| Formula | Symmetry | Method | V/N [Å³ per atom] |
|---|---|---|---|
| Ge7O32PdV8 | #42 | r2SCAN+U | 10 |